First-principles data

[SCAN] Mg2SnGeO6 (R3), bismuth-for-tin substitution (Bi(Sn)), 1 in 4: calculated largest eigenvalue gap in the neighborhood of the Fermi level = 1.583 eV, calculated HOMO-LUMO gap = 0.338 eV